CuPt-ordered In2PAs(11-20) (6.3 Å slab) was studied in PBEsol, where its surface energy equals 0.65 J/m².
PbO2(001) [C2/m] (8.4 Å slab) was studied in TM (remark: doubtful: it includes the strain energy of another functional's geometry), where its surface energy equals 0.85 J/m².
Ti4In2C(001) [I41/amd] (12.7 Å slab) was studied in r2SCAN, where its surface energy equals 1.17 J/m².
The (100) surface of InGaSSe [Pmn21] (7.7 Å film) was studied in SCAN (remark: doubtful: it includes the strain energy of another functional's geometry), where its surface energy equals 0.45 J/m².